Computed values

According to DFT (PBEsol), the band of the rock of CH3 bonded to C (the lower in wavenumber of 2 such; 2 modes per cell) at the reacting site after the step O-H* + Hf(MeCp)2Me(OMe) → O-Hf(MeCp)2Me* + MeOH on alpha-cristobalite SiO₂ (101) surface carrying 4.9 × 10¹⁴ single silanols/cm² (lateral cell size 1.6 nm²) (remark: not checked against measurements; the product may have lower forms; rough, from few k-points) has an IR intensity per cell summed over both in-plane directions of 4.3 km/mol.
According to DFT (PBEsol), the band of the Si-H stretch of SiH bonded to three Si (6 modes per cell) at the reacting site before the step Si-H* + Ru(EtCp)(dmpd) → Si-Ru(EtCp)* + Hdmpd (dmpd = 2,4-dimethylpentadienyl) on H-saturated Si(100)-2×1 (two H per dimer, one on each Si) (lateral cell size 1.2 nm²) (remark: not checked against measurements; rough, from few k-points) has an IR intensity per cell summed over both in-plane directions of 110 km/mol.
According to DFT (PBEsol), the band of the antisymmetric N-H stretch of hydrogen-bonded NH2 bonded to Hf and Si (one mode per cell) at the reacting site before the step N-H* + N-HfCl3* → (N)2HfCl2* + HCl (earlier: HfCl4 binds at N-H and loses Cl as HCl) on β-Si₃N₄(0001) with surface densities of 6.0 nm⁻² for NH₂ and 6.0 nm⁻² for NH (lateral cell size 1.5 nm²) (remark: not checked against measurements; rough, from few k-points) has an IR intensity per cell summed over both in-plane directions of 350 km/mol.